monoclinic NaScAs$_{2}$O$_{7}$ (C2, #5) | r2SCAN+rVV10 | volume 13 Å³ per atom
tetragonal LaPd$_{6}$In$_{8}$Pb$_{2}$ (I4/mmm, #139) | r2SCAN | energy of formation -0.5 eV per atom
orthorhombic BaNdInO$_{4}$ (Cmcm, #63) | r2SCAN (remark: 4f moments left out) | net moment 0.0 μB per atom
rhombohedral HfS$_{2}$ (R-3m, #166) | r2SCAN, averaged at 300 K | mean hole mass 0.54 mₑ